Compound & Symmetry & Case & Theory & Directionally averaged lattice thermal conductivity κ_L at room temperature from the r2SCAN phonon BTE [W/m·K] & Minimum over directions of the lattice thermal conductivity κ_l at room temperature from r2SCAN Boltzmann transport [W/m·K] & κ_L,max/κ_L,min at room temperature (r2SCAN, BTE) & Mean phonon Γ/ω at room temperature (r2SCAN BTE) [%] & Relative coherence contribution to the lattice thermal conductivity at room temperature (BTE, r2SCAN) [%] \\
\hline
ScNb3O6 & P6322, #182 & temperature: 300 & Boltzmann equation in r2SCAN & 25.88 & 11.62 & 2.84 & 0.66 & 1.69 \\